Simulation summary

| crystal | symmetry | system | theory | remark | semilocal ionisation energy [eV] | semilocal electron affinity [eV] |
|---|---|---|---|---|---|---|
| InClF2(0 1 0) slab | Cmcm, No. 63 | - | r2SCAN+rVV10 | - | 8.46 | 6.06 |
| barium triselenide (BaSe3) | P-421m, No. 113 | (1 0 0) surface plane | r2SCAN+rVV10 | - | 5.63 | 4.31 |
| LaTmP2S2(0 0 1) slab | Pnma, No. 62 | against: TiO2 | r2SCAN+rVV10 | 4f levels left out | 5.35 | 4.87 |
| (NH4)3Ti4O6F7(0 0 1) slab | C2, No. 5 | - | r2SCAN+rVV10 | - | 8.20 | 5.88 |
| NaHoGe2Te4 | Pbam | (010) surface, against: TiO2 | r2SCAN+rVV10 | 4f levels left out | 4.74 | 3.76 |
| spinel nickel germanate(1 0 0) slab | - | - | r2SCAN+U+rVV10 | about 0.9 eV less on a face of like energy | 7.52 | 4.71 |
| Sr4Sm4Ga3AlO16(0 0 1) slab | P-1, No. 2 | against: CdTe | r2SCAN | 4f levels left out | 4.55 | 0.07 |
| CsKPtTe2Se(0 0 1) slab | P-1, No. 2 | - | r2SCAN+rVV10 | - | 3.38 | 2.40 |
| NaPtAsS2 | Pca21 | (010) surface, against: InP | r2SCAN+rVV10 | - | 6.19 | 4.49 |
| CdMnHf2O7(1 0 1) slab | Cmcm, No. 63 | - | r2SCAN | - | 7.00 | 4.84 |
| LiNbMoO6 | P-421m | (001) surface | r2SCAN+rVV10 | - | 6.47 | 4.01 |
| scheelite lanthanum niobate(0 0 1) slab | - | against: InP | r2SCAN | - | 7.34 | 2.67 |